{"formula": "the reaction CH3CH2CH2CH3* → CH3CH2CH2CH2* + H* on Ru(10-11)", "xc": "RPBE//rev-vdW-DF2", "energy of the transition state relative to the gas-phase reactant [eV]": 1.01}
{"formula": "vacant O site near the boundary between non-crystalline Al2O3 and non-crystalline InGaZn4O7", "case": "1.3 Å into the amorphous Al2O3 from interface 2, total charge +2, reaction: H in the O vacancy + H on a nearby anion → the vacancy + H2", "xc": "r2SCAN meta-GGA", "remark": "one path at one site in one model; may include a change elsewhere in the stack; the reactants have a lower arrangement; not checked against measurements", "forward barrier [eV]": 0.37, "reaction energy (final less initial state) [eV]": -0.71}
{"formula": "amorphous mixed oxide of indium, gallium and zinc in the atomic proportions 1:1:2", "case": "Zn atom (bonded to 4 O at 1.92 to 2.05 Å), undefected host, quenched structure no. 1", "xc": "LAK on r2SCAN geometries", "remark": "such values missed their lab check; a learned potential made the glass", "quadrupole coupling C_Q of ⁶⁷Zn [MHz]": 32.0}
{"formula": "Al(C2H5)3 on the Al-terminated CuAl2(001) slab (θ phase, initial Cl adatom density 8.2 per nm²)", "case": "A = 1.46 nm²", "xc": "rev-vdW-DF2", "remark": "the surface itself rearranges", "Al-C bond length within the adsorbate [Å]": 1.99, "longest C-C bond length within the adsorbate [Å]": 1.54}
{"formula": "tetragonal dititanium nitride (Ti2N)", "sg": "P42/mnm", "case": "H hopping between interstitial positions, rate-limiting transition state for 3D diffusion, H with 4 Ti and 2 N neighbors", "xc": "r2SCAN meta-GGA", "vibrational energy ħω of H in the fixed host (lower of two modes across the path) [meV]": 189, "vibrational energy ħω of H in the fixed host (higher of two modes across the path) [meV]": 251}
{"formula": "anatase TiO2(001) hydroxylated to 4.7 terminal OH groups/nm²", "case": "surface Ti atom (bonded to 5 O; 1.7 Å below the surface's top heavy atom; one of 9 alike)", "xc": "r2SCAN ΔSCF on r2SCAN+rVV10 geometries", "remark": "the real surface's full reconstruction is left out; less sure for a transition metal in a compound", "core-level Ti 2p3/2 binding-energy shift (relative to the substrate's own line) [eV]": -0.29, "initial-state part of the Ti 2p3/2 shift (relative to the substrate's own line) [eV]": -0.60, "final-state (screening) part of the Ti 2p3/2 shift (relative to the substrate's own line) [eV]": 0.31}
{"formula": "alpha-quartz GeO2", "sg": "P3121", "case": "B on Ge's site", "xc": "DD-RSH-CAM", "remark": "this method missed its lab check", "lowest stable charge [e]": -1}
{"formula": "amorphous SiO2 with 4.1 OH per nm²", "case": "C atom (in a molecule with no bond to the surface; bonded to 3 H and Si; one of 3 alike) of intact adsorbed SiMe3(OMe), coverage 0.69 per nm²", "xc": "r2SCAN+rVV10", "remark": "one small patch, and a learned potential made the glass; the surface is metastable, as it has a lower form", "bond length C-H [Å]": 1.09, "bond length C-Si [Å]": 1.86, "height above the adsorbate-free surface's top heavy atom [Å]": 1.3}